Simulation summary

first intermediate in the aqueous cleavage of the Si-Si bond of SiH(OSiH3)2-SiH3 (a cluster model of silicon's native oxide) by F⁻ with NH4⁺, 3 further explicit waters, etchant at 1 mol/L, its parts already together, associative path; at this point: adduct | B3LYP-D4/C-PCM | Si-Si distance (bond to the leaving group): 2.355 Å | Si-F distance (new bond): 1.797 Å | angle between the new bond and the bond to the leaving group: 88 degrees